Computed values

KTaAs2 [I-42d], +0.8% biaxial strain in the (001) plane / GW (G0W0 from HSE06) / computed band gap: 1.13 eV